Computed values

[HSE06] Ta2PtSe6 (C2/m) (remark: doubtful: it includes the strain energy of another functional's geometry): enthalpy of formation = -0.82 eV per atom
[HSE06] VTi2Hf2Se10, 2D sheet (remark: doubtful: the cell isn't fully relaxed): WF = 6.10 eV
[optB88-vdW] Ta4MoSSe9 (Cm), Bi substituting for Se (site 9 of 9), 1 in 27 (remark: doubtful: it includes the strain energy of another functional's geometry): substitution energy = 2.14 eV
[PBEsol] W2Si14GeC15 (Cm): near-Fermi-level density of states (DOS, window half-width ≈ 0.4 eV) = 0.200 states/eV per atom
[rev-vdW-DF2] CrW3B4 (P1), carbon replacing boron (site 4 of 4), 1/16 substitution: near-Fermi-level density of states (DOS, window half-width ≈ 0.4 eV) = 0.461 states/eV per atom
[r2SCAN+SOC] L12 YPd3 (Pm-3m), (111) surface, 9.4 Å film: near-Fermi-level density of states (DOS, window half-width ≈ 0.2 eV) = 0.392 states/eV per atom
[PBEsol] SnPdLa (P31m), neutral palladium-on-tin antisite defect, 27-atom host supercell, chemical potentials taken from the elemental phases: defect formation energy = 0.93 eV
[r2SCAN] (110) AlFe2 surface (I4_1/amd), 5.0 Å thick: total magnetic moment per atom = 1.81 μ_B/atom
[HSE06] Pt2In3 (P-3m1), Hf substituting for In (11-fold site), 16.7% Hf: near-Fermi-level density of states (DOS, window half-width ≈ 0.4 eV) = 0.217 states/eV per atom
[optB88-vdW] PbIn9Zr4Mg2 (P1), far configuration (remark: doubtful: it includes the strain energy of another functional's geometry): pair interaction energy (negative = attractive) = -0.077 eV
[HSE06] IrSiTe (P2_1/c): atomic volume = 19.1 Å³/atom
[mBEEF] MgRh3B (Pm-3m), Ga substituting for B, 25% Ga: near-Fermi-level density of states (DOS, window half-width ≈ 0.4 eV) = 0.698 states/eV per atom
[HSE06] CuNiIrS4 (Imma) (remark: doubtful: the average over energy may be far from the value at the Fermi level itself, and can even change the other way): near-Fermi-level density of states (DOS, window half-width ≈ 0.4 eV) = 0.213 states/eV per atom
[OFR2] GaNi2GeO6 (R3): near-Fermi-level density of states (DOS, window half-width ≈ 0.4 eV) = 0.222 states/eV per atom, spin polarisation near the Fermi level = 99.65 %, maximum atom-resolved spin moment = 1.261 Bohr magnetons
[HSE06+D3] Hf3TiS4Se4 (Pm), sheet, 1 layer: VBM depth below vacuum = 6.22 eV
[HSE06] Cr2CuTe4 (I4_1/amd), gallium replacing copper, 1/4 substitution: near-Fermi-level density of states (DOS, window half-width ≈ 0.4 eV) = 0.181 states/eV per atom, spin polarisation near the Fermi level = 22.71 %, net μ_spin per cell = 23.05 Bohr magnetons, maximum atom-resolved spin moment = 3.363 Bohr magnetons